Simulation summary

We ran SevenNet-l3i5+D3(BJ) (machine-learned potential) on HfO2 (P3121, No. 152) (remark: doubtful) and found that its enthalpy of formation is -3.22 eV per atom. Experimentally, HfO2 (phase not stated) has a formation enthalpy of -273.6 kcal/mol (298.15 K, combustion calorimetry).
We ran DFT-LDA on MnCoAgSn (F-43m, No. 216) and found that its lattice parameter along the a axis is 6.144 Å, its ρ is 9.749 g/cm³, its mean NN distance is 2.661 Å, its shortest Mn nearest-neighbour distance is 2.661 Å and its maximum distance from Mn to its first-shell neighbors is 2.661 Å.
We ran SevenNet-0 (machine-learned potential) on ordered SnS1.25Se0.75 (Cm, No. 8) and found that its average volume per atom is 25.9 Å³ per atom.
We ran GGA-PBE on TiTa8AlC6 (P-6m2, No. 187) (-2% uniaxial strain parallel to [11-20]) (remark: doubtful: the cells may differ in a second way, such as a distortion that only some of them made, so their differences needn't come from the stated change) and found that its magnetic moment is 0.04 μB/atom.
When PbSi4C7 (P-6, No. 174) (at 1 gigapascals) is calculated with PET-OMat-S+D3(BJ) (machine-learned potential), the average volume per atom is 12.8 Å³ per atom.
We ran GGA-PBEsol on β-Y2Si2O7 (C2/m) and found that its enthalpy of formation is -3.31 eV per atom.
When ordered MgS0.5Se0.5 (P-4m2, No. 115) (+0.8% uniaxial strain parallel to [001]) is calculated with SevenNet-l3i5 (machine-learned potential), the average volume per atom is 25.0 Å³ per atom.
When Hf3Sb2S3 (P-62m) is calculated with MACE-MPA-0 (machine-learned potential) (remark: without LO-TO splitting), the top zone-centre optical mode is 298 cm-1.
When Mg2ZnO3 (I4/mmm) (-1.6% biaxial strain in the (001) plane) is calculated with GGA-PBEsol, the ε⊥ (normal to the (001) plane) is 1.326 %.
When K2Au2I3F3 (Fmm2) is calculated with SevenNet-0 (machine-learned potential), the enthalpy of formation is -1.23 eV per atom.
When a two-dimensional structure of Sb2Te3 is calculated with optB88-vdW, the E_vac − E_CBM is 3.65 eV.
We ran GGA-PBE on RbTlPtI6 (F-43m, No. 216) and found that its theoretical energy gap is 0.18 eV.